DFT results

## HfO2 [P21/c], baddeleyite structure, axes a < b < c, β = 100°, in uniaxial strain normal to (100), lateral lattice held
r²SCAN results
remark: past the peak, where the crystal may have given way; past the first instability in r2SCAN
separation of the hafnium–oxygen neighbours most extended by the load at 12.8% applied tensile strain: 3.442 Å